Calculated properties

crystal	symmetry	method	result
C15H18ClNO2	P-1	HSE06	calculated band gap 4.44 eV
Mg3Al4	R-3m	r2SCAN	ratio of absorption cross-section to particle volume for a small sphere suspended in water at wavelengths of 400 to 700 nm 4.6 μm²/μm³; ratio of absorption cross-section to particle volume for a small sphere suspended in water at wavelengths of 700 to 1350 nm 1.9 μm²/μm³
C12H6N2O9Re2	P-1	r2SCAN+rVV10	average Bader volume of Re 15.2 Å3; average Bader volume of C 10.0 Å3; average Bader volume of O 19.5 Å3; average Bader volume of N 13.9 Å3; average Bader volume of H 5.6 Å3
Pd2GaAl8	C2/m	r2SCAN	elastic modulus c46 -0.8 GPa